r²SCAN predicts that As incorporated on the Si sublattice (AsSi) (4-fold site) in AlRh4Ca2Si3 in C222, No. 21 (1/9 substitution) has a substitution energy of 0.17 eV.
r2SCAN+rVV10 predicts that vanadium incorporated on the Mn sublattice in Rh5MnSc2B2 in P4/mbm, No. 127 (1/4 substitution) (remark: not the ground state) has a substitution energy of 0.13 eV.
OFR2 predicts that W incorporated on the Nb sublattice (W_Nb) in TaNb2VC4 in P4/mmm, No. 123 (1/8 substitution) (remark: doubtful: it includes the strain energy of another functional's geometry) has a substitution energy of 1.51 eV.
PET-MAD-S 1.6+D3(BJ) (machine-learned potential) predicts that Mg incorporated on the In sublattice (MgIn) (site 2 of 3) in In3PAs2 in P2_1, No. 4 (1/12 substitution) has a substitution energy of -0.09 eV.
LDA predicts that Sn incorporated on the Bi sublattice (SnBi) (site 3 of 3) in Bi3ScSb2Te9 in P3m1, No. 156 (1/9 substitution) (remark: doubtful: it includes the strain energy of another functional's geometry) has a substitution energy of -0.01 eV.
GGA-PBEsol predicts that Co incorporated on the Ru sublattice (CoRu) (14-fold site) in Al4AuRu3 in Pmmm, No. 47 (1/12 substitution) has a substitution energy of 0.57 eV.
LDA gives As incorporated on the Se sublattice (AsSe) (site 1 of 3) in Sn3Pb4S4Se3 in Cm, No. 8 (1/9 substitution) (remark: doubtful: it includes the strain energy of another functional's geometry) a substitution energy of 1.24 eV.
OFR2 gives Ga incorporated on the Ru sublattice (GaRu) in Al3Ru2 in I4/mmm, No. 139 (1/18 substitution) (remark: doubtful: it includes the strain energy of another functional's geometry) a substitution energy of 1.49 eV.
LDA predicts that Au incorporated on the Ni sublattice (AuNi) (next to 9 Ni and 3 Pt) in Ni5Pt3 in C2/m, No. 12 (1/15 substitution) (remark: doubtful: it includes the strain energy of another functional's geometry) has a substitution energy of 0.43 eV.
SCAN predicts that Ga incorporated on the Al sublattice (GaAl) (next to 6 Al and 6 Rh) in Al5Rh2 in P6_3/mmc, No. 194 (1/20 substitution) (remark: doubtful: it includes the strain energy of another functional's geometry) has a substitution energy of 0.65 eV.
SevenNet-0 (machine-learned potential) gives Cl incorporated on the O sublattice (ClO) (5-fold site) in Cu2La2O5 in Cm, No. 8 (1/20 substitution) a substitution energy of 0.76 eV.
HSE gives Ge incorporated on the O sublattice (GeO) in LiNbO3-type lithium tantalate (1/24 substitution) a substitution energy of 9.67 eV.
vdW-DF-cx predicts that Y incorporated on the Ti sublattice (YTi) in titanium mononitride (TiN) (1/16 substitution) (remark: doubtful: it includes the strain energy of another functional's geometry) has a substitution energy of 1.49 eV.
GGA-PBEsol predicts that Ba incorporated on the Sr sublattice (BaSr) in TiSr6O8 in Fm-3m, No. 225 (1/12 substitution) has a substitution energy of 0.68 eV.
PET-OMat-S (machine-learned potential) gives In substituting for Mo (site 3 of 3) in TiMo3S5Se3 in Cm (1 in 6) (remark: doubtful: it includes the strain energy of another functional's geometry) a substitution energy of 3.06 eV.
GGA-PBEsol predicts that Sn incorporated on the Ga sublattice (SnGa) (site 3 of 3) in Ga8AgMg2 in Cmmm, No. 65 (1/24 substitution) has a substitution energy of 0.13 eV.
r2SCAN+SOC gives Sb incorporated on the P sublattice (SbP) in MgSr3P in Pm-3m, No. 221 (1/8 substitution) a substitution energy of 1.07 eV.
BEEF-vdW predicts that Te incorporated on the Se sublattice (TeSe) in ordered ScSe0.2S0.8 in R-3m, No. 166 (1/4 substitution) (remark: doubtful: it includes the strain energy of another functional's geometry) has a substitution energy of 1.23 eV.
mBEEF gives S substituting for Te (next to 3 Cu and 1 Sn) in Cu2SnTe3 in Cm (1 in 15) (remark: doubtful: it includes the strain energy of another functional's geometry) a substitution energy of -0.09 eV.
GGA-PBEsol gives Bi incorporated on the Mg sublattice (BiMg) in magnesium cyanamide (MgCN2) in R-3m, No. 166 (1/8 substitution) a substitution energy of 5.99 eV.
r2SCAN+D3(BJ) predicts that Ta incorporated on the Hf sublattice (TaHf) in Ga6MoHf in P4/mmm, No. 123 (1/4 substitution) has a substitution energy of 0.90 eV.
r2SCAN+rVV10 gives Cu incorporated on the Ir sublattice (CuIr) in iridium monoboride (IrB) in Cmcm, No. 63 (1/16 substitution) a substitution energy of 2.49 eV.
vdW-DF2 predicts that Bi incorporated on the Co sublattice (BiCo) in Heusler AlCo2Nb (1/16 substitution) (remark: doubtful: it includes the strain energy of another functional's geometry) has a substitution energy of 5.25 eV.
GGA-PBEsol gives F substituting for O (next to 1 Ga and 2 Ta) in GaTaO4 in Cmmm (1 in 16) a substitution energy of 0.30 eV.
MS1 gives Pb substituting for Ga (site 2 of 2) in In2GeGa2Te5 in Cm (1 in 6) (remark: doubtful: it includes the strain energy of another functional's geometry) a substitution energy of -0.14 eV.
LDA predicts that Te incorporated on the Sb sublattice (TeSb) (site 4 of 4) in Al3In5As4Sb4 in R3m, No. 160 (1/12 substitution) (remark: doubtful: it includes the strain energy of another functional's geometry) has a substitution energy of 0.26 eV.
BEEF-vdW predicts that Mo incorporated on the Ti sublattice (MoTi) in MnTaTi2 in P4/mmm, No. 123 (1/16 substitution) (remark: doubtful: it includes the strain energy of another functional's geometry) has a substitution energy of 0.11 eV.
PET-OMat-S+D3(BJ) (machine-learned potential) gives Si incorporated on the Al sublattice (SiAl) in AlAuS2 in Ibam, No. 72 (1/8 substitution) a substitution energy of 1.78 eV.
HSE gives Se incorporated on the C sublattice (SeC) in GaMo2C MAX phase in P6_3/mmc, No. 194 (1/8 substitution) a substitution energy of 2.60 eV.
BEEF-vdW predicts that Re incorporated on the Mo sublattice (ReMo) in Ni2MoSi3 in R3m, No. 160 (1/4 substitution) (remark: doubtful: it includes the strain energy of another functional's geometry) has a substitution energy of 0.61 eV.
HSE gives Co substituting for Cu in Pt3Cu2Al10 in I4/mmm (1 in 4) a substitution energy of 0.18 eV.
MACE-MPA-0 (machine-learned potential) predicts that Zn substituting for Al (site 2 of 3) in InAl5N4As2 in R3 (1 in 10) has a substitution energy of 1.62 eV.